GaSc₂YN₄ (Cm) was studied in PET-OMat-S+D3(BJ) (machine-learned potential), where its ΔHf equals -1.52 eV per atom.
Within PBE, LiNaCl₂ (P4/mmm) (-1.5% biaxial strain in the (001) plane) is found to have a strain energy per atom of 1.943 meV per atom and a mean biaxial stress (tension positive) of -0.957 GPa.